{"compound": "bare W(110) surface", "system": "reaction HfCl4 → HfCl3* + Cl* at a full inhibitor layer of 1-hexene (bound by BuCHCH2 → C6H11* + ½ H2; 3.4 per nm²), less one molecule per cell,, 1.48 nm² supercell, gas pressure 10 Pa", "method": "transition-state theory on optB88-vdW//r2SCAN+rVV10", "remark": "not checked against measurements; from a constrained structure, not a true saddle; the inhibitors move aside, over an unknown barrier; the top may be a constrained point on the way into the layer; with estimated vibrations", "Arrhenius parameter Ea for the rate constant from the adsorbed state at 250 °C [eV]": 0.22}
{"compound": "bare (100) face of TiN", "system": "reaction Si2Cl6 → Si(SiCl3)Cl2* + Cl* at a full inhibitor layer of aniline (bound by aniline → C6H6N* + ½ H2; 4.5 per nm²), less one molecule per cell,, 1.78 nm² supercell, gas pressure 10 Pa", "method": "transition-state theory on optB88-vdW//r2SCAN+rVV10", "remark": "not checked against measurements; from a constrained structure, not a true saddle; the top may be a constrained point on the way into the layer; with estimated vibrations", "Arrhenius parameter Ea for the rate constant from the adsorbed state at 400 °C [eV]": 0.65, "log10 of the rate constant from the adsorbed state in s⁻¹ at 400 °C": 7.3, "common logarithm of the rate coefficient for the reverse process (per second) at 400 °C": 1.0, "log10(r_fwd / s⁻¹) per site at 400 °C, reverse reaction neglected": -1.1}
{"compound": "a-HfO₂ (F coverage: 6.7 nm⁻²)", "system": "reaction [C2H6N]* + MoCl5 → Cl* + [C2H6N]MoCl4 at a full inhibitor layer of (dimethylamino)trimethylsilane (bound by SiMe3(NMe2) + F* → C2H6N* + SiC3H9F; 2.5 per nm²), 1.19 nm² supercell, gas pressure 10 Pa", "method": "transition-state theory on r2SCAN+rVV10", "remark": "not checked against measurements; an unconfirmed saddle; one patch of a glass that a learned potential made; the slab has a lower form; with estimated vibrations", "Arrhenius parameter Ea for the rate constant from the adsorbed state at 400 °C [eV]": 0.42, "log10 of the pre-exponential factor for the reaction from the adsorbed state in s⁻¹ at 400 °C": 11.2, "log10 of the rate constant from the adsorbed state in s⁻¹ at 400 °C": 8.0, "base-10 logarithm of the reactive sticking coefficient, 400 °C": -2.4}
{"compound": "amorphous SiO₂ with a methylated surface, used as a model of SiOCH, having 2.8 Si-CH₃ and 1.4 OH per square nanometer", "system": "reaction C2H3O2* + N2H4 → AcOH + NHNH2* at a full inhibitor layer of acetic acid (bound by AcOH + OH* → C2H3O2* + H2O; 0.7 per nm²), 1.45 nm² supercell, gas pressure 10 Pa", "method": "transition-state theory on ωB97M-V//r2SCAN+rVV10", "remark": "r2SCAN+rVV10 missed its lab check on layers' densities and losses; a higher saddle may lie on the way; one patch of a glass that a learned potential made; the slab may have a lower form", "Arrhenius parameter Ea for the rate constant from the adsorbed state at 250 °C [eV]": 0.76, "log10 of the rate constant from the adsorbed state in s⁻¹ at 250 °C": 5.3, "common logarithm of the rate coefficient for the reverse process (per second) at 250 °C": 8.5, "base-10 logarithm of the reactive sticking coefficient, 250 °C": -8.6}
{"compound": "bare Ru(0001) surface", "system": "reaction [C8H18O3P]H* + Ru(EtCp)2 → [C8H18O3P]Ru(EtCp)* + EtCpH (Ru(EtCp)2 = bis(ethylcyclopentadienyl)ruthenium) at a full inhibitor layer of octylphosphonic acid (bound by OctPO3H2 → PC8H18O3* + ½ H2; 5.7 per nm²), 1.57 nm² supercell, gas pressure 10 Pa", "method": "transition-state theory on rev-vdW-DF2//r2SCAN+rVV10", "remark": "not checked against measurements; a lower path may exist; an inhibitor lifts off the surface, over an unknown barrier; from a constrained structure, not a true saddle; with estimated vibrations", "Arrhenius parameter Ea for the rate constant from the adsorbed state at 250 °C [eV]": 11.85, "log10 of the rate constant from the adsorbed state in s⁻¹ at 250 °C": -101.3, "base-10 logarithm of the reactive sticking coefficient, 250 °C": -116.2}
{"compound": "bare Cu(100) surface", "system": "reaction Ru(EtCp)2 → C14H17Ru* + H* (by C-H scission; Ru(EtCp)2 = bis(ethylcyclopentadienyl)ruthenium) at a full inhibitor layer of (dimethylamino)trimethylsilane (bound by SiMe3(NMe2) → SiC5H14N* + ½ H2; 2.0 per nm²), 1.01 nm² supercell, gas pressure 10 Pa", "method": "transition-state theory on optB88-vdW//r2SCAN+rVV10", "remark": "not checked against measurements; crowded by its periodic images; with estimated vibrations", "Arrhenius parameter Ea for the rate constant from the adsorbed state at 250 °C [eV]": 2.11, "log10 of the rate constant from the adsorbed state in s⁻¹ at 250 °C": -6.6}